{"formula": "CdSr2O3", "sg": "C2/m", "xc": "HSE06 hybrid DFT", "density ρ [g/cm³]": 5.959, "nearest-neighbor distance averaged over all atoms [angstrom]": 2.458, "lattice parameter a [angstrom]": 6.143, "unit-cell edge length b [angstrom]": 10.65, "unit-cell parameter c [angstrom]": 6.072, "conventional unit cell angle β [deg]": 109.6}